Simulation summary

Q: What does PBE+D3(BJ) give for WSSe [R3m]?
A: The direction-averaged hole mass m_h (harmonic mean) is 0.712 mₑ.

Task: estimate the DFT-LDA result for a neutral nitrogen vacancy (next to 3 Mo and 3 Nb) in Nb2MoN3 [P-6m2] (24-atom supercell, elemental reference states) (remark: doubtful: it includes the strain energy of another functional's geometry).
Answer: formation enthalpy 3.66 eV